First-principles data

Calculations on MgZnGeO₄ in Imma, #74 with DFT-r2SCAN yield a hole mass (along a) of 0.95 m_e, a hole mass (along b) of 4.2 m_e and a hole mass (along c) of 6.0 m_e. With DFT-r2SCAN, we obtain for RbLu(SO₄)₂ in P2/c, #13 a hole mass (at 2° from c) of 6.9 m_e and a hole mass (along b) of 40 m_e.